Simulation summary

[HSE] AlSiTe [R-3m]: computed band gap = 1.54 eV
[HSE] PbAl2Si2O8 [P-3]: computed band gap = 5.70 eV